the Mg-Y-Au compound MgY2Au in P4/mmm, tetragonal was studied in r2SCAN+D3(BJ)-ATM, where its volume equals 25 Å³ per atom.
Within LAK, N substituting for O in KRhO2 in R-3m (7.14% N) is found to have a computed gap between filled and empty levels of 0.743 eV.
Within LDA, the lanthanum cobalt platinum silicide La2Co7PtSi2 in C2/m, monoclinic is found to have a net moment of 0.4 μB per atom.
SnGe4C in I-4m2, tetragonal was studied in r2SCAN, where its density of states within about 0.2 eV of the Fermi level equals 0.163 states/eV per atom.
Within r2SCAN+rVV10, W2Co4Si3Ge in Amm2, orthorhombic is found to have a computed band gap of 0.0 eV.
A 2D sheet of TaHf3S2Se6 in P2/m, monoclinic (1 layer) was studied in rev-vdW-DF2 (remark: doubtful: it includes the strain energy of another functional's geometry), where its energy of formation equals -1.2 eV per atom.
Ti2VRuO6 in R3 was studied in HSE06, where its density of states within about 0.4 eV of the Fermi level equals 0.030 states/eV per atom, its spin polarisation near the Fermi level equals 83.06 % and its largest spin moment on one atom equals 2.038 μB.
FeRhS4 in P21/c was studied in r2SCAN, where its density of states within about 0.4 eV of the Fermi level equals 0.634 states/eV per atom.
Neutral Ni_Ta (14-fold site) in Ta-Ni compound Ta4Ni3 in Cmmm, orthorhombic (28-atom cell, Ni-rich) was studied in PBEsol, where its defect formation energy equals -0.3 eV.
Cr_Al in nickel aluminate (NiAl2O4) in I41/amd, tetragonal (1 in 8) was studied in PBEsol, where its lattice constant a equals 5.723 Å, its lattice constant c equals 8.089 Å, its mean distance from the doped site to its 6 nearest neighbours equals 1.982 Å and its change in volume per atom equals 0.845 %.
As_S (site 1 of 3) in wurtz-stannite copper zinc silicon sulfide (1 in 16) was studied in LC-ωPBE, where its computed gap between filled and empty levels equals 5.378 eV, its net spin moment of the cell equals 1 μB and its largest spin moment on one atom equals 0.278 μB.
Within r2SCAN, the (0001) surface plane of sodium lithium lead antimonide Na2Li2PbSb2 in R-3m, rhombohedral (8.4 Å film) is found to have an ionization potential of 2.7 eV.
Within r2SCAN+rVV10, the (010) surface of Ag2SnSSe2 in Cmc21 (7.2 Å film) is found to have an ionization potential of 5.6 eV.
The (11-20) surface plane of InCdAsS in R3m, rhombohedral (8.5 Å film) was studied in HSE06, where its ionization potential equals 5.9 eV.
Neutral Va_Ga (site 1 of 3) in Ga5N2As3 in C2, monoclinic (30-atom cell, from the pure elements) was studied in r2SCAN, where its defect formation energy equals 3.4 eV.
Within vdW-DF-cx, the (001) surface of Ba2GaSe in Cmcm (6.8 Å film) (remark: doubtful: it includes the strain energy of another functional's geometry) is found to have a surface energy of 0.8 J/m².
Within PBEsol, the zinc nickel oxide Zn3NiO4 in Cmmm, orthorhombic (remark: not the ground state) is found to have an energy of formation of -1.1 eV per atom.
The (100) surface of TiRh5 in Cmmm (3.8 Å film) was studied in HSE06, where its density of states within about 0.2 eV of the Fermi level equals 1.022 states/eV per atom.
Within HSE12s, the (010) surface plane of strontium tin sulfide SrSnS2 in P21/m, monoclinic (8.3 Å film) (remark: doubtful: it includes the strain energy of another functional's geometry) is found to have a surface energy of 0.3 J/m².
The (101) surface plane of Co-Pd-Al compound Co4PdAl5 in P4/mmm, tetragonal (8.3 Å film) was studied in r2SCAN+rVV10, where its density of states within about 0.2 eV of the Fermi level equals 0.358 states/eV per atom, its spin polarisation near the Fermi level equals 20.65 % and its largest spin moment on one atom equals 1.771 μB.
Within r2SCAN, the Co-Cu compound Co8Cu in I4/mmm, tetragonal is found to have a lattice constant a of 7.433 Å, a lattice constant c of 3.545 Å, a density of 9.073 g/cm³, a mean distance to the nearest neighbour of 2.457 Å and a shortest distance between two atoms of 2.444 Å.
SnGe3SeTe3 in Pm, monoclinic was studied in r2SCAN+rVV10, where its lattice constant a equals 4.754 Å, its lattice constant b equals 4.100 Å and its lattice constant c equals 11.53 Å.
The (001) surface plane of lithium oxide (Li2O) in Pnma, orthorhombic (14.6 Å film) was studied in EV93, where its electron affinity equals 1.1 eV.
The (11-20) surface plane of niobium vanadium tungsten carbide Nb2VWC3 in R3m, rhombohedral (4.6 Å film) was studied in HSE06, where its density of states within about 0.2 eV of the Fermi level equals 0.472 states/eV per atom.